First-principles data

## Tl3InSn3S8 (R-3m)
r2SCAN+rVV10 results
average interband contribution to Im(ε) in the 800–2500 nm range: 2.5

## orthorhombic Y3Pt2Au (Cmmm)
r²SCAN results
imaginary part of the dielectric constant due to interband transitions at 0.5 eV: 36
imaginary part of the dielectric constant due to interband transitions at 0.75 eV: 13
imaginary part of the dielectric constant due to interband transitions at 1 eV: 8.4
imaginary part of the dielectric constant due to interband transitions at 1.25 eV: 7.2
imaginary part of the dielectric constant due to interband transitions at 1.5 eV: 5.6
imaginary part of the dielectric constant due to interband transitions at 2 eV: 7.6

## orthorhombic Zr6TiRh5 (Immm)
r²SCAN results
average partial charge on zirconium by Bader partitioning: 1.39 e
average partial charge on titanium by Bader partitioning: 0.51 e
average partial charge on rhodium by Bader partitioning: -1.78 e

## Na2IrH5 (Pnma)
r²SCAN results
electron m* (∥ b): 0.38 m₀
effective mass of electrons along the crystallographic a axis: 1.2 m₀
m_e*[001]: 4.0 m₀